With rev-vdW-DF2//r2SCAN+rVV10, we obtain for the reaction N-H* + ScCp3 → N-Sc(C5H5)2* + CpH (first ligand exchange) on β-Si₃N₄(0001) surface with 6.0 NH₂/nm² and 6.0 NH/nm² (1.50 nm² cell) (remark: r2SCAN+rVV10 missed its lab check on barriers) an activation barrier (from the adsorbed state) of 1.44 eV, a transition-state energy (relative to the separated reactants) of 0.61 eV, a reverse barrier (from the adsorbed products) of 0.82 eV and an overall barrier (largest rise from any state to a later one, desorption included) of 1.44 eV.

With HSE06-D3(BJ)//r2SCAN+rVV10 with a ωB97M-V cluster correction, we obtain for the etch step (*Si)2(*SiH)CF + HF(g) → (*Si)2CHF + *SiHF (HF breaking the C-Si dimer bond; C in place of the reacting Si atom) on (100) silicon with a 2×1 dimer reconstruction and every dimer atom singly H-terminated (1.18 nm² cell) (remark: r2SCAN+rVV10 missed its lab check on barriers) an activation barrier (from the adsorbed state) of 1.97 eV.

With RPBE//r2SCAN+rVV10, we obtain for the etch step (*Ge)(*Si)(*SiH)GeH + HF(g) → (*Ge)(*Si)GeHF + *SiH2 (HF breaking the Ge-Si dimer bond) on Si0.5Ge0.5(100)-(2×1), with one H on each dimer atom (at the Ge that starts bonded to H at 1.54, Si at 2.40, Si at 2.46 and Ge at 2.44 Å, whose 2.46 Å bond breaks, 1.22 nm² cell) (remark: r2SCAN+rVV10 missed its lab check on barriers; one random arrangement of the alloy) an activation barrier (from the adsorbed state) of 1.45 eV, a transition-state energy (relative to the separated reactants) of 1.48 eV, a reverse barrier of 1.60 eV and an overall barrier (largest rise from any state to a later one) of 1.48 eV.

Calculations on the reaction O-H* + O-Nb(OEt)4* → (O)2Nb(OEt)3* + EtOH (later ligand exchange; following O-H* + Nb(OEt)5 → O-Nb(OEt)4* + EtOH; the grafted Nb is bonded to one O and one OH of the surface) on a-SiO₂ surface with an areal OH density of 4.1 × 10¹⁴ cm⁻² (1.45 nm² cell) with HSE06-D3(BJ)//r2SCAN+rVV10 (remark: r2SCAN+rVV10 missed its lab check on barriers; one patch of a glass that a learned potential made) yield an activation barrier of 0.34 eV, a reverse barrier (from the adsorbed products) of 0.92 eV and an overall barrier (largest rise from any state to a later one, desorption included) of 1.32 eV.

Calculations on the reaction Ge-H* + Si2Cl6 → Ge-Cl* + SiH(SiCl3)Cl2 (ligand's swap with surface hydrogen; SiCl3 = trichlorosilyl) on Ge(100)-(2×1), with one H on each dimer atom (1.28 nm² cell) with rev-vdW-DF2//r2SCAN+rVV10 (remark: not checked against measurements) yield an activation barrier (from the adsorbed state) of 1.16 eV, a transition-state energy (relative to the separated reactants) of 0.72 eV, a reverse barrier (from the adsorbed products) of 1.05 eV and an overall barrier (largest rise from any state to a later one, desorption included) of 1.16 eV.